DFT results

We ran GGA-PBEsol on N lattice sites left vacant at random in Mo2N (dimolybdenum nitride) (space group I41/amd) (6.2 defects per 100 lattice sites, i.e. 19% of the N sublattice) (remark: the perfect host distorts too; even the perfect host changes shape in PBEsol, so it may not keep this structure) and found that its shortest N–N distance is 2.77 angstrom, its d_min(N–Mo) is 2.05 angstrom and its shortest Mo–Mo distance is 2.64 angstrom.
When the recoil ejection of SiHCl2 from the surface of (2×1)-reconstructed Si(100) surface with one H per dimer atom, to which 2.5 HCl per nm² are then added (single trajectory, recoil energy 4.356 eV, whole SiHCl2 group kicked along the outward surface normal, 1 Si–Si bond to the surface, group's Si atom 1.08 Å below the topmost atom, 1.18 nm² cell, 0 K) is calculated with r2SCAN molecular dynamics, the potential energy change at 18.39 fs is 0.52 eV, the potential energy change at 38.19 fs is 1.08 eV, the potential energy change at 62.39 fs is 1.93 eV, the potential energy change at 95.39 fs is 3.04 eV and the potential energy change at 152.59 fs is 3.41 eV.